Formula  Space group  System  Functional  Remark  ω_max(Γ) [cm-1]
Ba2Ag5LaSe5S  Cm, #8  +1% biaxial strain in the (010) plane  r²SCAN  without LO-TO splitting  223
SrClI  P3m1, #156  -  rVV10  without LO-TO splitting  174